First-principles data

- Co5Al4P2 (P-3m1), (0001) surface, slab: large: RPBE RPBE adsorption energy of COOH 0.37 eV